{"formula": "Cl10Cs3Np2O", "sg": "I4/mmm", "xc": "r2SCAN+rVV10 shifted to the HSE06 gap", "static refractive index n(0)": 2.00, "high-frequency dielectric constant ε∞": 4.01, "refractive index n (λ = 589 nm)": 1.79, "birefringence Δn at long wavelengths": 0.611, "birefringence at a wavelength of 589 nm": 0.267, "direct absorption edge (α = 1 μm⁻¹) [eV]": 1.13}
{"formula": "EuCu2", "sg": "Imma", "xc": "r²SCAN", "5d orbital population per Eu atom (occupied states)": 2.0, "Eu 5d-band center vs. EF (occupied states) [eV]": -2.55, "4f orbital population per Eu atom (occupied states)": 6.8, "Eu 4f-band center vs. EF (occupied states) [eV]": -0.42, "3d orbital population per Cu atom (occupied states)": 9.7, "Cu 3d-band center vs. EF (occupied states) [eV]": -3.01}
{"formula": "β-mercuric iodate", "xc": "r2SCAN+rVV10", "rigidity modulus [GPa]": 18.7, "Young's modulus of elasticity [GPa]": 49.6, "Poisson ratio": 0.33, "density ρ [g/cc]": 6.56, "K [GPa]": 47.1, "universal anisotropy index A^U": 0.50}
{"formula": "OsSc6Zn5", "sg": "Cmmm", "xc": "r²SCAN", "volume-specific absorption cross-section σ_abs/V of a small sphere in H₂O (400–700 nm) [μm²/μm³]": 14, "volume-specific absorption cross-section σ_abs/V of a small sphere in H₂O (700–1350 nm) [μm²/μm³]": 8.8}